WC gives orthorhombic CrZrTaC3 (0 1 0) [Imm2] (4.5 Å film) a net magnetic moment of 0.37 μB per atom.
SevenNet-l3i5+D3(BJ) (machine-learned potential) predicts that P_As[0] in hexagonal Ba3As2P [P-62m] (36-atom cell, from the pure elements) has a formation energy of 0.03 eV.
r2SCAN gives the (110) surface of Ti2TaMo3 [P4mm] (8.9 Å film) a density of states within about 0.2 eV of the Fermi level of 0.933 states/eV per atom.
LDA gives tetragonal RbLiSe (1 0 0) [P4/nmm] (6.8 Å film) (remark: doubtful: it includes the strain energy of another functional's geometry) a surface energy of 0.46 J/m².
PBEsol gives a neutral Ta vacancy in LaTaN2O [Pmc21] (40-atom cell) a largest spin moment on one atom of 0.695 μB.
MACE-MPA-0 (machine-learned potential) predicts that tetragonal VPd2NiGe2 (0 0 1) [P-4m2] (6.6 Å film) has a surface energy of 0.90 J/m².
r2SCAN predicts that trigonal WHfTiS6 [P312] has a net magnetic moment of 0.19 μB per atom.
MS-B86bl predicts that trigonal Mn2NiO8 [P-3] (remark: doubtful: it includes the strain energy of another functional's geometry) has a formation energy of -0.91 eV per atom.
HSE03 predicts that the (110) surface of Ta2S3 [P21/m] (11.4 Å film) (remark: doubtful: this k-mesh is coarse for a metal) has an ionization potential of 3.39 eV.
rMS-RPBEl predicts that an isolated sheet of monoclinic ordered PtS1.5Se0.5 [P2/m] (2 layers) has an ionization potential of 5.43 eV.
r2SCAN+rVV10 predicts that CsCrSe2 [R-3m] has a largest spin moment on one atom of 3.160 μB.
PET-OMat-S (machine-learned potential) gives cubic Cs2LiFeCl6 [Fm-3m] (remark: not the ground state) a shear modulus (Hill average) of 6.94 GPa, a Young's modulus (Hill average) of 18.85 GPa, an elastic constant C11 of 24.72 GPa, an elastic constant C12 of 20.71 GPa, an elastic constant C44 of 14.86 GPa and a Poisson's ratio (Hill average) of 0.357.
r2SCAN gives tetragonal ScTiCu4Al2 (1 1 0) [I41/amd] (8.6 Å film) a mean distance to the nearest neighbour of 2.557 Å, a distance between the film's outermost nuclei of 6.927 Å and a shortest distance between two atoms of 2.527 Å.
vdW-DF2 predicts that Ta_Sc in tetragonal Sc2Pt9Ni [P4/mmm] (1 in 4) (remark: doubtful) has a net spin moment of the cell of 1.756 μB and a largest spin moment on one atom of 0.509 μB.
PET-OMat-S (machine-learned potential) gives monoclinic Nb2TaMo3W3 [Cm] a shear modulus (Hill average) of 88.40 GPa, a Young's modulus (Hill average) of 236.4 GPa, a highest zone-centre vibration of the computed cell of 254.5 cm⁻¹, an energy of mixing from Nb2TaW6 and Nb2TaMo6 in the C2/m structure of -3.294 meV/atom, a Poisson's ratio (Hill average) of 0.337 and a longitudinal speed of sound in a polycrystal of 5.185 km/s.
PBEsol predicts that KFeAs [P4/nmm] has a density of states within about 0.4 eV of the Fermi level of 0.923 states/eV per atom, a spin polarisation near the Fermi level of -21.28 % and a largest spin moment on one atom of 0.289 μB.
PBEsol+DMFT predicts that Hf3NiGe2 [Pnma] has a largest lasting moment of a d shell in the paramagnet of 0.058 μB, a largest instantaneous moment of a d shell of 1.019 μB and a mass enhancement of the quasiparticles of 1.061.
r2SCAN-L predicts that Ge substituting for Ga in Ca3GaO [Pm-3m] (1 in 8) (remark: doubtful) has a density of states within about 0.4 eV of the Fermi level of 0.515 states/eV per atom.
r2SCAN predicts that Co_Ru (next to 7 Ru and 6 Si) in orthorhombic Ru5Si3 [Pbam] (1 in 20) has a density of states within about 0.4 eV of the Fermi level of 0.690 states/eV per atom.
PBEsol gives monoclinic KGdPdO3 [C2/m] a largest spin moment on one atom of 6.837 μB.
HSE06 gives Tl_In (site 2 of 3) in monoclinic ordered In0.375Ga0.25Al0.375P [Cm] (1 in 6) (remark: doubtful: it includes the strain energy of another functional's geometry) a substitution energy of 1.06 eV.
HSE06 predicts that the (001) surface of In2SnO5 [Cmcm] (10.5 Å film) has an ionization potential of 7.60 eV.
MACE-MPA-0 (machine-learned potential) predicts that tetragonal MnNiCu2 [I4/mmm] has a formation energy of -0.03 eV per atom.
r2SCAN predicts that rhombohedral CuAlF6 [R-3] has an onset of strong absorption (10 per μm) of 2.067 eV, a reflectance at 589 nm of 20.64 %, a refractive index at 589 nm of 2.520, an extinction coefficient at 589 nm of 0.558, a refractive index at 193 nm of 1.061 and an extinction coefficient at 193 nm of 0.041.